PBEsol ΔSCF on r2SCAN+rVV10 geometries predicts that a surface Hf atom (bonded to 4 O and 4 F; 2.4 Å below the adsorbate-free surface's top heavy atom) beside reacted AlMe3 (split into CH3Al (on F) and C2H6 (with no bond to the surface)) on fluorinated monoclinic HfO2(-111), with 18.3 F per nm² (coverage 0.76 per nm²) (remark: its lab check passed, but had no case like this; the surface is metastable, as it has a lower form; its calibration, in a metal, may not carry over; other products may be lower; less sure, as electrons probably drifted into a level that the hole pulls down; less sure for a transition metal in a compound) has a core-level Hf 4f7/2 binding energy (from the vacuum level of the adsorbate-free surface, calibrated to one measured line) of 22.66 eV.